First-principles data

Q: What does ωB97X-D3(BJ) give for gaseous Fe(CO)4(NMe3)⁺ (doublet, cation of: tetracarbonyl(trimethylamine)iron)?
A: The highest CO ligand spin population (Hirshfeld) is 0.03 and the Hirshfeld unpaired-spin population on trimethylamine is 0.02.